| Crystal | Symmetry | Theory | Average nearest-neighbor distance around Zr (CN = 12) [Å] |
|---|---|---|---|
| HfZrTi6Si8 | Cmmm | DFT (PBEsol) | 2.805 |